First-principles data

formula & space group & method & optical reflectivity R at 450 nm [%] & optical reflectivity R at 550 nm [%] & optical reflectivity R at 633 nm [%] & optical reflectivity R at 650 nm [%] \\
\hline
LaNi3Ir2 & Cmmm & r2SCAN & 60 & 66 & 66 & 66 \\
tetragonal CaGa$_{5}$ & I4/mmm & r2SCAN & 61 & 61 & 60 & 60 \\
Y2NiRhGa4 & Amm2 & r2SCAN & 46 & 53 & 59 & 58 \\
tetragonal V$_{2}$MoAu & P4/nmm & r2SCAN & 59 & 62 & 67 & 67 \\
monoclinic RhIrGe$_{2}$ & P2$_{1}$/m & r2SCAN & 47 & 45 & 46 & 46 \\
Ca5Pt2Au & I4/mcm & r2SCAN & 48 & 59 & 61 & 61 \\
tetragonal V$_{2}$Ni$_{9}$Cu & P4/mmm & r2SCAN & 69 & 71 & 70 & 70 \\
orthorhombic Mg$_{6}$Pd$_{2}$In & Immm & r2SCAN & 74 & 78 & 80 & 80 \\
monoclinic Sr$_{2}$Sn$_{2}$As$_{2}$P & C2/m & r²SCAN+rVV10 & 38 & 36 & 34 & 34 \\
La2Ir2Cu & C2/c & r2SCAN & 51 & 52 & 53 & 53 \\
LiLaZn2Ge2 & P-3m1 & r2SCAN & 49 & 49 & 49 & 50 \\
monoclinic Ba$_{3}$In$_{4}$Sn$_{2}$ & C2/m & r2SCAN & 46 & 45 & 47 & 47 \\
monoclinic BaAsN & C2/m & r²SCAN+rVV10 & 21 & 21 & 33 & 33 \\
tetragonal Mg$_{2}$AgAu$_{4}$Zn & P4/mmm & r2SCAN & 81 & 81 & 78 & 79 \\
tetragonal Sr$_{2}$MgIr$_{3}$As$_{4}$ & P$\bar{4}$m2 & r2SCAN & 28 & 38 & 48 & 50 \\
Pd4In3Ga & P4/mmm & r2SCAN & 43 & 47 & 53 & 57 \\
tetragonal LaSnGe$_{2}$ & P4/mmm & r2SCAN & 67 & 70 & 73 & 73 \\
tetragonal ScNiIn$_{5}$ & P4/mmm & r2SCAN & 60 & 63 & 62 & 62 \\
Zr2TaTe6 & C2/m & r²SCAN+rVV10 & 28 & 28 & 40 & 42 \\
orthorhombic SrIr$_{2}$Al$_{10}$ & Cmcm & r2SCAN & 62 & 61 & 60 & 60 \\
Pd7Cu2Zn2 & C2/m & r2SCAN & 56 & 60 & 61 & 61 \\
monoclinic Sr$_{3}$In$_{4}$Ge$_{2}$ & C2/m & r2SCAN & 61 & 57 & 57 & 57 \\
tetragonal Sc$_{2}$Pt$_{9}$Zn & P4/mmm & r2SCAN & 68 & 61 & 53 & 52 \\
orthorhombic CaAuGa$_{4}$ & Cmcm & r2SCAN & 66 & 69 & 69 & 69 \\
tetragonal Mg$_{3}$Rh$_{2}$Pt & P4/mmm & r2SCAN & 56 & 63 & 65 & 65 \\
orthorhombic CaYNi$_{2}$In$_{4}$ & Amm2 & r2SCAN & 49 & 53 & 53 & 53 \\
hexagonal LaNiZn$_{4}$ & P$\bar{6}$m2 & r2SCAN & 55 & 57 & 53 & 54 \\
tetragonal Ti$_{2}$FePt & P4/mmm & r2SCAN & 46 & 49 & 54 & 55 \\
ScPd4Al3 & R-3m & r2SCAN & 45 & 50 & 51 & 51 \\
tetragonal Ba$_{2}$Zn$_{4}$In$_{3}$Ga & P$\bar{4}$m2 & r2SCAN & 54 & 54 & 55 & 55 \\
orthorhombic MnIrO$_{4}$ & Cmmm & r²SCAN+U & 39 & 38 & 33 & 33 \\
orthorhombic Zr$_{2}$TaC$_{3}$ & Pnma & r2SCAN & 39 & 35 & 29 & 28 \\